Simulation summary

Within RPBE, Al solute at the Cu Σ5(310)[001] STGB (fcc) (1.24 solutes per nm² of boundary) (remark: the same calculation in r2SCAN missed its lab check) is found to have a segregation energy from its most stable site in bulk Cu (negative if bound) (most stable site) of -0.10 eV.